crystal  system  functional  remark  result
reaction RuO(EtCp)* → Ru(EtCp)* + O* on Ru(10-11)  -  optB88-vdW//rev-vdW-DF2  this method puts whole depositions too far uphill  Δ_rE for separately adsorbed species -0.52 eV
MoF6 + Al → MoF5 + AlF reaction with all species adsorbed on Mo(111)  -  RPBE//rev-vdW-DF2  this method puts whole depositions too far uphill  Δ_rE for separately adsorbed species -1.78 eV
amorphous SiO2  reaction Si-O + H2O → Si-OH + H-O of one molecule with one Si-O bond, mean over 3 typical bonds  PBE0-D3(BJ) on r²SCAN+rVV10 geometries  the same calculation in r2SCAN+rVV10 missed its lab check on reaction energies; a learned potential made the glass  net reaction energy E_rxn (reference: molecule in vacuum and empty glass matrix, negative values favorable) 0.59 eV
clean TiN(100)  reaction HfCl4 → HfCl3* + Cl* at a full inhibitor layer of acetylacetone (enol) (bound by Hacac → C5H7O2* + ½ H2; 3.4 per nm²), surface cell area 1.78 nm²  r²SCAN+rVV10  not checked against measurements  energy change of reaction from isolated reactants to adsorbed products -0.03 eV
amorphous WO3 with an OH density of 4.1 nm⁻², as a model of native W oxide  reaction aniline → NHPh* + H* (by N-H scission), surface cell area 1.46 nm²  optB88-vdW//r²SCAN+rVV10  not checked against measurements; one patch of a glass that a learned potential made  energy change of reaction from isolated reactants to adsorbed products -0.58 eV
Al(CH3)2I(a) → Al(CH3)I(a) + CH3(a) at the Al-terminated Al3Ta(110) surface  -  optB88-vdW//rev-vdW-DF2  this method puts whole depositions too far uphill  Δ_rE for separately adsorbed species 0.20 eV
the reaction CH3C(CH)OH* → CH3C(C)OH* + H* on Cu(111)  -  RPBE//rev-vdW-DF2  not checked against measurements  Δ_rE for separately adsorbed species 0.31 eV
BCl3(ads) → BCl2(ads) + Cl(ads) on the Rh(211) surface  -  optB88-vdW//rev-vdW-DF2  not checked against measurements  Δ_rE for separately adsorbed species -0.92 eV
the reaction Mo(NH)F6* → Mo(NH)F5* + F* on Mo/N-terminated β-Mo2N(001)  -  rev-vdW-DF2  this method puts whole depositions too far uphill  Δ_rE for separately adsorbed species -1.37 eV
bare W(110)  reaction MoO2Cl2 → MoO2Cl* + Cl* at a full inhibitor layer of butanethiol (bound by BuSH → C4H9* + S* + ½ H2; 2.7 per nm²), less one molecule per cell,, 1.48 nm² cell  rev-vdW-DF2//r²SCAN+rVV10  not checked against measurements  energy change of reaction from isolated reactants to adsorbed products -4.28 eV
reaction SiC* → C* + Si* on Si-terminated Mo3Si(110)  -  RPBE//rev-vdW-DF2  not checked against measurements  Δ_rE for separately adsorbed species 0.43 eV
reaction SiN(CH3)2* + H* → HN(CH3)2* + Si* on Si/Ti-terminated C54-TiSi2(131) (axes a < b < c)  -  rev-vdW-DF2  not checked against measurements  Δ_rE for separately adsorbed species -0.16 eV
I elimination from cyclo[C(CH3)(SiI3)CHCHCHCH]* to give cyclo[C(CH3)(SiI2)CHCHCHCH]* + I* on the Si-terminated (011) face of PtSi (b < a < c)  -  RPBE//rev-vdW-DF2  not checked against measurements  Δ_rE for separately adsorbed species -1.17 eV
amorphous Si3N4 with surface densities of 4.3 NH2 and 4.3 NH per nm²  reaction [C5H7O2]* + Ru(dmbd)(CO)3 → [C5H7O2]Ru(dmbd)(CO)2* + CO (Ru(dmbd)(CO)3 = tricarbonyl(2,3-dimethylbutadiene)ruthenium) at a full inhibitor layer of acetylacetone (enol) (bound by Hacac + NH2* → C5H7O2* + NH3; 3.4 per nm²), less one molecule per cell,, surface cell area 1.16 nm²  ωB97M-V//r²SCAN+rVV10  not checked against measurements; its edge-sharing tetrahedra may be unusually reactive; one patch of a glass that a learned potential made; the slab has a lower form  energy change of reaction from isolated reactants to adsorbed products 0.34 eV; ΔE, separated reactants → separated products 0.52 eV
elementary step SiH3F* → SiH2F* + H* on the Ru/Si-terminated (110) surface of RuSi in the CsCl structure type  -  r²SCAN+rVV10//rev-vdW-DF2  not checked against measurements  Δ_rE for separately adsorbed species 0.09 eV
Si0.5Ge0.5(100)-(2×1), with one Cl on each dimer atom  etch step (*Si)SiCl3 + Cl2(g) → *SiCl + SiCl4(g) (Cl2 breaking the last Si-Si back bond; once the site has reacted with 2 Cl2), 1.22 nm² cell  ωB97M-V//r²SCAN+rVV10  not checked against measurements; includes the strain of a crowded layer; one random arrangement of the alloy  E_rxn, isolated reactants to isolated products -4.35 eV
Nb(110) with 0.8 F/nm² on the terrace  etch step *NbOF + *F → NbOF2(g) (the Nb is an adatom, and takes F from the terrace), 1.23 nm² supercell  r²SCAN+rVV10  not checked against measurements; the open-shell product is less sure  reaction energy including product desorption 5.00 eV; product desorption energy 4.42 eV
scission of surface-bound CCN into surface-bound CN and a carbon adatom on the Si termination of CoSi2(111)  -  r²SCAN+rVV10//rev-vdW-DF2  not checked against measurements; the surface itself rearranges  Δ_rE for separately adsorbed species 0.67 eV
bond-breaking step that turns adsorbed SiF3N(CH3)2 into adsorbed SiF2N(CH3)2 plus fluorine adatom on Co/Si-terminated CoSi(100)  -  r²SCAN+rVV10//rev-vdW-DF2  not checked against measurements; the slab's lower magnetic state isn't used  Δ_rE for separately adsorbed species -0.73 eV
amorphous HfO2 with 6.7 OH per nm²  reaction Hf(NMe2)4 → HfC8H24N4(H)* (in which the surface's O-H bond parts, with what it took from the surface in brackets; Hf(NMe2)4 = tetrakis(dimethylamido)hafnium) at a full inhibitor layer of (diethylamino)trimethylsilane (bound by SiMe3(NEt2) + H* → SiC3H9* + C4H11N; 2.5 per nm²), 1.19 nm² cell  optB88-vdW//r²SCAN+rVV10  not checked against measurements; a product has no bond to the surface, and might desorb; one patch of a glass that a learned potential made  energy change of reaction from isolated reactants to adsorbed products -1.08 eV
hydroxylated α-Al2O3(0001), with 15.3 bridging OH per nm²  etch step *Al + *OH + HBr(g) → *Al-Br + H2O(g) (HBr turning OH into H2O), 1.37 nm² cell  HSE06-D3(BJ)//r²SCAN+rVV10  not checked against measurements  E_rxn, isolated reactants to isolated products 0.11 eV; ΔE (separated reactants → separated products, best site) 0.11 eV
clean RuO2(110)  reaction aniline → NHPh* + H* (by N-H scission), surface cell area 1.18 nm²  r²SCAN+rVV10  not checked against measurements; r2SCAN+rVV10's magnetism here may be an artefact  energy change of reaction from isolated reactants to adsorbed products -2.41 eV
the reaction CHNH* → CH* + NH* on Co(0001)  -  optB88-vdW//rev-vdW-DF2  not checked against measurements  Δ_rE for separately adsorbed species -0.49 eV
breakdown of Ni(PF3)2 already adsorbed on Ni/Si-terminated NiSi(111) into Ni(PF3)* and PF3*  -  RPBE//rev-vdW-DF2  this method puts whole depositions too far uphill  Δ_rE for separately adsorbed species -0.53 eV